DFT results

With r2SCANh, we obtain for monoclinic LiBO₂ (lithium metaborate) [C2, no. 5] a net magnetization of 0.00 μB per atom.

With r2SCAN+U, we obtain for Pr4Mn3GeO12 [P-1] (remark: 4f moments left out) a net magnetization of 0.65 μB per atom.

Calculations on Ni3Ge [I4/mmm] with r2SCAN meta-GGA (remark: the magnetic order is undecided) yield a net magnetization of 0.17 μB per atom.

Calculations on Li12Al2Si3 [R-3m] with DFT (PBE) yield a net magnetization of 0.00 μB per atom.